DFT results

With ωB97X-D3(BJ), we obtain for the reactant complex of the gas-phase protolysis Zr(NH2)2Cl2 + NH3 → Zr(NH2)3Cl + HCl (singlet) a Zr-Cl distance (bond that the reaction breaks) of 2.40 Å, a Zr-Cl Mayer bond order (bond that the reaction breaks) of 0.94, a H-N distance (bond that the reaction breaks) of 1.02 Å, a H-N Mayer bond order (bond that the reaction breaks) of 0.97, a Zr-N distance (bond that the reaction forms) of 2.47 Å and a Zr-N Mayer bond order (bond that the reaction forms) of 0.29.
Calculations on an intermediate in the insertion reaction ZrCl$_{4}$ + SiHCl → Zr(SiHCl$_{2}$)Cl$_{3}$ in the gas phase (singlet, containing both reactant and product bonds, off the reaction pathway) with ωB97X-D3(BJ) yield a Zr-Cl distance (bond that the reaction breaks) of 2.63 Å, a Zr-Cl Mayer bond order (bond that the reaction breaks) of 0.45, a Zr-Si distance (bond that the reaction forms) of 2.98 Å, a Zr-Si Mayer bond order (bond that the reaction forms) of 0.24, a Si-Cl distance (bond that the reaction forms) of 2.22 Å and a Si-Cl Mayer bond order (bond that the reaction forms) of 0.83.